First-principles data

## ordered Zr0.5Ti0.5CuAl in I-42d
r²SCAN results
density: 5.18 g/cm³
energy above competing phases: 157 meV/atom
cohesive energy: 4.51 eV/atom
states at Fermi level: 0.03 per eV per atom

## VMo2O5 in P-1
r²SCAN+U results
density: 5.79 g/cm³
energy above competing phases: 73 meV/atom

## Ni2Be17 in R-3m
r²SCAN results
density: 2.87 g/cm³
energy above competing phases: 111 meV/atom
cohesive energy: 3.93 eV/atom
states at Fermi level: 0.11 per eV per atom

## BaZrSe3 (barium zirconium selenide) in Pnma
r²SCAN+rVV10 results
density: 5.50 g/cm³
energy above competing phases: 27 meV/atom
cohesive energy: 5.20 eV/atom

## MgCoSb2 in P3
r²SCAN+rVV10 results
density: 6.06 g/cm³
energy above competing phases: 113 meV/atom
cohesive energy: 3.26 eV/atom
states at Fermi level: 0.36 per eV per atom

## Al1 N2 O1 P1 in C2/c
r²SCAN results
density: 3.80 g/cm³
energy above competing phases: -43 meV/atom
cohesive energy: 5.47 eV/atom

## ordered Sn0.8Si0.2 in P-3m1
r²SCAN results
density: 5.34 g/cm³
energy above competing phases: 288 meV/atom
cohesive energy: 3.25 eV/atom
states at Fermi level: 0.29 per eV per atom

## Ge1 In2 Ti1 in Pc
r²SCAN results
density: 6.76 g/cm³
cohesive energy: 3.64 eV/atom
states at Fermi level: 0.47 per eV per atom

## Cr1 F7 Sn1 in P-1
r²SCAN+U+rVV10 results
density: 4.79 g/cm³
energy above competing phases: 21 meV/atom

## Mo2 N4 Ti1 in C2/m
r²SCAN results
density: 6.57 g/cm³
energy above competing phases: 240 meV/atom
cohesive energy: 5.81 eV/atom
states at Fermi level: 0.41 per eV per atom

## ZnGa2ZrN4 in Pmn21, no spin
r²SCAN results
density: 5.86 g/cm³
cohesive energy: 4.81 eV/atom

## Ca2 Co1 Fe2 N3 in Cc
r²SCAN results
density: 4.49 g/cm³
energy above competing phases: 83 meV/atom
cohesive energy: 4.65 eV/atom